Na3InP2 (space group Ibam), -3% isotropic strain within the (001) plane by r²SCAN+D3(BJ)-ATM (remark: without LO-TO splitting) -> ω_max(Γ) 301 cm-1
Ga2AlP3 (space group Pmm2) by PBEsol (remark: without LO-TO splitting) -> ω_max(Γ) 446 cm-1
Zn3GeAl (space group P63mc) by PBEsol (remark: without LO-TO splitting) -> ω_max(Γ) 269 cm-1
Zn2C (space group P63/mmc) by r2SCAN (remark: without LO-TO splitting) -> ω_max(Γ) 450 cm-1